Calculated properties

With r2SCAN, we obtain for Zr5Hg2In (I4/mmm) a magnetization M of 0.00 μB/atom. With r2SCAN, we obtain for TaBeGa (Imma) a magnetization M of 0.00 μB/atom. Calculations on Fe8Zn (I4/mmm) with r2SCAN yield a magnetization M of 2.34 μB/atom. Calculations on MgZn2Te3 (Imm2) with r2SCAN yield a magnetization M of 0.00 μB/atom. With r2SCAN, we obtain for NdNi4In (F-43m) (remark: 4f moments left out) a magnetization M of 0.00 μB/atom. With r2SCAN, we obtain for Ti5TaC3 (P-3m1) (remark: the magnetic order is undecided) a magnetization M of 0.04 μB/atom. With PBEsol, we obtain for Er2PdGa3 (Cm) (remark: 4f moments left out) a magnetization M of 0.00 μB/atom. With r2SCAN+U, we obtain for CdV2O4 (I4_1/a) a magnetization M of 0.00 μB/atom. Calculations on Ti6IrZn (Pm-3) with r2SCAN (remark: the magnetic order is undecided) yield a magnetization M of 0.46 μB/atom. With r2SCAN, we obtain for Na2Mn2C12O12·2H2O (P2_1/c) a magnetization M of 0.00 μB/atom. With r2SCAN+rVV10, we obtain for PbPt2Te3 (P-3m1) a magnetization M of 0.00 μB/atom. With r2SCAN, we obtain for LaAu (Cmcm) a magnetization M of 0.00 μB/atom.